{"formula": "RuAl", "sg": "Pm-3m", "case": "off-center B on Ru's site", "xc": "DFT-PBEsol", "remark": "not checked against measurements", "formation energy above that of the most favorable B site, at the Ru-rich extreme where the formation energy of a native defect falls to zero [eV]": 2.61, "formation energy above that of the most favorable B site, at the Al-rich extreme where the formation energy of a native defect falls to zero [eV]": 0.89, "formation energy relative to the most stable B site, at the midpoint of the chemical potential range [eV]": 1.48}
{"formula": "Ag adatom on free-standing 1L 1H-MoS2 with a V_Mo + 3V_S defect complex of adjacent sites, cut from the upper face", "xc": "rev-vdW-DF2 on r²SCAN+rVV10 geometries", "remark": "not checked against measurements; leaving the opening costs more", "activation energy for passing through the sheet from above, starting from the landing site [eV]": 0.37, "bottom-to-top penetration barrier (Eb) from the as-landed adsorbed state [eV]": 0.32}
{"formula": "OH on the bare Cu2O(111) surface", "case": "adsorbed without dissociation, 0.81/nm²", "xc": "r²SCAN+rVV10", "remark": "the gap nearly closes, so it's sensitive to the cell and method; distant slab atoms move, so it may depend on the cell's size; the surface is metastable, as it has a lower form", "q_ads (Bader, net) [e]": -0.56, "ΔE_vac on adsorption [eV]": -0.01, "unsigned net spin moment of the adsorbate by Hirshfeld population analysis [Bohr magnetons]": 0.10}
{"formula": "low quartz (silicon(IV) oxide)", "case": "fluorine in an interstitial position paired with aluminum replacing silicon, q = -1, S = 1/2, approximately C1 symmetry", "xc": "DFT-HSE06", "total spin population on the Al atoms [electrons]": 0.00, "total spin population on the F atoms [electrons]": 0.24, "total spin population on the O atoms [electrons]": 0.77, "total spin population on the Si atoms [electrons]": -0.01}
{"formula": "adlayer of N(CH3)2 on the Si termination of TaSi2(10-12)", "case": "lateral cell area: 1.53 nm²", "xc": "rev-vdW-DF2", "surface work function at 2.6 adsorbates/nm² [eV]": 3.56, "average QTAIM (Bader) charge per adsorbate at 2.6 nm⁻² [e]": -0.75, "surface work function at 3.9 adsorbates/nm² [eV]": 3.40, "average QTAIM (Bader) charge per adsorbate at 3.9 nm⁻² [e]": -0.75}
{"formula": "monoclinic zirconium(IV) oxide", "sg": "No. 14", "case": "arsenic replacing oxygen, charge +2, spin 1/2, on the O site with 3 Zr at a mean 2.09 Å, about C1 symmetry, nucleus: O with 1 As at 1.90 Å and 3 Zr at 2.21 to 2.24 Å, 1.9 Å from the atom with the most spin", "xc": "PBEsol on HSE06 geometries", "remark": "this charge is never the stable one", "¹⁷O Fermi contact term [MHz]": -16.0, "¹⁷O axial hyperfine parameter b with A∥ = a + 2b [MHz]": -9.13, "e²qQ/h for ¹⁷O [MHz]": -4.31, "local spin population from Voronoi analysis [electrons]": 0.059}
{"formula": "TS of the ligand exchange Ni(CH2CHCH2)2(g) + AlCl3(g) → Ni(CH2CHCH2)Cl(g) + Al(CH2CHCH2)Cl2(g)", "case": "singlet PES, step 1/2", "xc": "ωB97X-D3(BJ)", "distance between the Ni and C atoms whose bond is broken in the reaction [angstrom]": 2.09, "Mayer bond order of the Ni–C bond broken in the reaction": 0.77, "distance between the Al and Cl atoms whose bond is broken in the reaction [angstrom]": 2.20, "Mayer bond order of the Al–Cl bond broken in the reaction": 0.81, "distance between the Ni and Cl atoms that become bonded in the reaction [angstrom]": 2.32, "MBO(Ni–Cl) for the bond formed during the reaction": 0.46}
{"formula": "the aqueous cleavage of the Si-Ge bond of Si(GeH3)(OH)2-GeH3 (a cluster model of SiGe) by water (helped by ethylenediamine)", "case": "3 further explicit waters, etchant at 1 mol/L, associative path", "xc": "ωB97M-V/C-PCM//B3LYP-D4", "remark": "this method missed its lab check; the change with temperature is unreliable; ωB97M-V's barriers for Ge and SiGe are far above those from measured etch rates", "log₁₀(k_TST/s⁻¹) per bond (80 °C, [etchant] = 1 M)": 6.4}
{"formula": "bare CoSi2(111), ending in a Si-Co-Si trilayer", "case": "C atom (in C8H21N2Si; bonded to 3 H and C; one of 4 alike) of reacted SiH2(NEt2)2 (split into C8H21N2Si (on Co and Si) and H (on Co)), coverage 0.91 per nm²", "xc": "PBEsol ΔSCF on r²SCAN+rVV10 geometries", "remark": "not checked against measurements; other products may be lower; the hole is probably overscreened in this small cell", "core-level C 1s binding-energy shift (relative to C bonded to 3 H and C in gaseous SiH2(NEt2)2, after adding the adsorbate-free surface's work function) [eV]": 0.15}
{"formula": "the reaction Si2H6* → SiH3SiH2* + H* on Rh(111) precovered with 1.9 acac per nm²", "case": "1.57 nm² cell, acac: acetylacetonate", "xc": "harmonic transition-state theory on r²SCAN+rVV10//rev-vdW-DF2", "remark": "the same calculation in rev-vdW-DF2 missed its lab check on clean surfaces' barriers; a bond is so stretched that an adsorbate may be little more than its pieces; an adsorbed state may be short-lived; the saddle is mainly another motion than the bond's breaking; the slab's lower magnetic state isn't used", "log10 of the reverse reaction rate per site in s⁻¹ at unit coverages and 300 °C": -33.2}
{"formula": "two-atom system of uncharged H and Mn in free space", "case": "lowest electronic state found, head-on collision, vs. center-of-mass energy", "xc": "scalar-relativistic Hartree-Fock", "remark": "not checked against measurements", "minimum internuclear distance at a collision energy of 1000 eV [angstrom]": 0.1504, "minimum internuclear distance at a collision energy of 3000 eV [angstrom]": 0.0734}
{"formula": "hydrogen interstitial (H_i) in a-In-Ga-Zn-O with In:Ga:Zn = 1:3:6", "case": "N = 154 atoms, sample 8", "xc": "HSE06 (relaxed in HSE06)", "remark": "a learned potential made the glass; not checked against measurements; the RPA puts such levels lower in energy", "position of the (+1/-1) defect level below the bottom of the conduction band (energetically most favourable site for each charge, hydride centres only at -1) [eV]": -0.63, "EC − ε(+1/-1) with each charge state at its lowest-energy site [eV]": -0.52}